DFT results

- Ta3CSe3 [R-3], sheet, 1 layer: LDA work function 5.1 eV
- Pt2Pd8Bi [C2/m], (100) surface, 20.7 Å film: LDA (remark: doubtful: it includes the strain energy of another functional's geometry) surface energy 2.6 J/m2
- RbKS [Pnma], substitutional cesium on the rubidium site, 1 in 8: AM05 computed widest gap near the Fermi level 2.368 eV, computed gap between filled and empty levels 2.368 eV
- In3Se [R-3m], (11-20) surface, 3.9 Å film: vdW-DF3-opt1 work function 4.2 eV
- TaRh2Ga [P4/mmm], (110)-oriented surface, 6.1 Å film: HSE06 density of states within about 0.2 eV of the Fermi level 0.418 states/eV per atom
- Nb6Mo6Pb2SiGe [R3]: PBEsol volume 17 Å³/atom
- Mo5RuAgAl [Pmm2], neutral molybdenum-on-silver antisite, 32-atom cell, from the pure elements: HSE06 (remark: doubtful: it includes the strain energy of another functional's geometry) formation energy -1.3 eV
- Li, (0001) film, about 15 Å thick, with Mg for the outermost Li: r2SCAN+SOC work function 4.0 eV
- Ni3AuC [Pm-3m]: r²SCAN density of states within about 0.4 eV of the Fermi level 0.840 states/eV per atom, spin polarisation near the Fermi level -16.34 %, largest spin moment on one atom 0.280 μB
- MgCd7Se3Te5 [Cm]: r²SCAN computed widest gap near the Fermi level 1.174 eV, computed gap between filled and empty levels 1.174 eV
- LaMn4Al8 [C2/m], substitutional lead on the aluminum site (10-fold site), 1 in 16: LDA (remark: not the ground state; doubtful: it includes the strain energy of another functional's geometry) substitution energy 1.6 eV
- Na3Mn2SbO6 [C2/m], neutral Sb vacancy, 48-atom cell: HSE06 mean outward shift of the defect site's first shell of neighbours 0.316 Å, largest shift of a host atom 0.514 Å